Computed values

formula  space group  theory  result
Ca4ScTa3N8  R-3m  DFT (r2SCAN)  average Bader volume of Ca 11.3 Å³; average Bader volume of Sc 8.6 Å³; average Bader volume of Ta 10.6 Å³; average Bader volume of N 13.7 Å³
NaAgTe2Se4  I-42m  hybrid DFT (HSE06)  calculated band gap 0.00 eV